Task: estimate the r²SCAN+rVV10 result for Sr6Te3Se2S in C2/m (at 600 K).
Answer: lattice contribution to the thermal conductivity parallel to a 2.8 W/m·K, κ_ph ∥ b 2.6 W/m·K and lattice thermal conductivity along the c axis 2.5 W/m·K